DFT-r2SCAN gives the Al_Ru + H_i defect complex in Ru in P6₃/mmc, No. 194 (96-site supercell, pair separation 3.28 Å, 3 common host neighbors, H coordinated by 6 Ru) a minimum H-Ru distance of 1.92 Å.